DFT results

[HSE12s] intermetallic VPtGa (space group Cmcm), uniaxially strained by -1.5% along [010]: N(E) within ~0.4 eV of E_F = 0.264 states/eV per atom, largest on-site spin moment = 2.253 Bohr magnetons
[MS2] intermetallic HfZrNb2Ga2 (space group P4/nmm): N(E) within ~0.4 eV of E_F = 0.762 states/eV per atom
[r2SCAN meta-GGA] Pb4Zn3Se7 (lead zinc selenide) (space group R3m): N(E) within ~0.4 eV of E_F = 0.056 states/eV per atom
[DFT (PBEsol)] U2RhMg8 (space group P4/mmm): N(E) within ~0.4 eV of E_F = 1.856 states/eV per atom, spin polarisation of the electronic states near the Fermi level = 58.29 %, largest on-site spin moment = 2.584 Bohr magnetons